{"compound": "CaCoN", "space_group": "P4_2/mmc, No. 131", "method": "r2SCAN+rVV10", "formation energy from the elements [eV/atom]": -0.73}
{"compound": "Ag3I2Cl", "space_group": "Cmcm, No. 63", "method": "r2SCAN+rVV10", "formation energy from the elements [eV/atom]": -0.38}
{"compound": "LiBaCoGe", "space_group": "P21/m", "method": "DFT-PBE", "formation energy from the elements [eV/atom]": -0.26}
{"compound": "Th2S3 (dithorium trisulfide)", "space_group": "Pnma, No. 62", "method": "DFT-PBE", "formation energy from the elements [eV/atom]": -1.97, "experiment": "formation enthalpy -1082.7 kJ/mol (298 K)"}